Calculated properties

WPtAg (P4/nmm), (001) in-plane biaxial strain of +2.4% / EAM (force field) / lowest optical phonon at the zone centre (negative if imaginary): 50.62 cm⁻¹
Sr2BN2H (R-3m) / GGA-PBEsol / lowest optical phonon at the zone centre (negative if imaginary): 50.91 cm⁻¹ / mean electronic relative permittivity: 3.789 / long-wavelength refractive index (mean over directions): 1.947 / birefringence (extraordinary less ordinary index): 0.043